DFT results

Calculations on NiFe3B4 (space group Imm2) ((010) biaxial strain, ε = +1.2%) with DFT (PBEsol) yield a longest Ni bond length in the first coordination shell of 2.181 Å and an out-of-plane strain normal to (010) of -1.195 %.
Calculations on Ni2Pd2SiGe3 (space group Pm) ((001) biaxial strain, ε = -2%) with DFT (PBE) yield a longest Ni bond length in the first coordination shell of 2.970 Å and an out-of-plane strain normal to (001) of 2.461 %.
Calculations on Ni8GeSi3 (space group Imm2) with DFT (PBEsol) yield a longest Ni bond length in the first coordination shell of 2.620 Å.
With r2SCAN meta-GGA, we obtain for NiPdCoSi6 (space group Imm2) (+1.6% [010] uniaxial strain) a longest Ni bond length in the first coordination shell of 2.357 Å and an average strain perpendicular to the loading direction of -0.633 %.
With r2SCAN meta-GGA, we obtain for Al5Ni (space group C2/m) ((001) biaxial strain, ε = +4.5%) a longest Ni bond length in the first coordination shell of 2.870 Å and an out-of-plane strain normal to (001) of -3.842 %.
Calculations on NiCoSi2 (space group Pmm2) with DFT (PBE) yield a longest Ni bond length in the first coordination shell of 2.382 Å.
Calculations on RuPd2NiSi4 (space group Pm) (-1.2% uniaxial strain along [100]) with DFT (PBEsol) yield a longest Ni bond length in the first coordination shell of 2.422 Å and an average strain perpendicular to the loading direction of 0.524 %.
Calculations on nickel hexathiohypodiphosphate (space group C2/m) ((001) biaxial strain, ε = -0.75%) with rVV10 yield a longest Ni bond length in the first coordination shell of 2.458 Å and an out-of-plane strain normal to (001) of 0.365 %.
Calculations on PtNiSi2 (space group Pmc21) (-4.5% uniaxial strain along [001]) with DFT (PBE) yield a longest Ni bond length in the first coordination shell of 2.867 Å and an average strain perpendicular to the loading direction of 1.528 %.
Calculations on Pt4PdNi3Si8 (space group Pm) (-0.8% biaxial strain in the (001) plane) with DFT-LDA yield a longest Ni bond length in the first coordination shell of 2.833 Å and an out-of-plane strain normal to (001) of 0.834 %.
With DFT (PBEsol), we obtain for NiNa2O2 (space group Immm) a longest Ni bond length in the first coordination shell of 1.873 Å.
With DFT (PBE), we obtain for BiGaNi6 (space group Pmm2) a longest Ni bond length in the first coordination shell of 2.870 Å.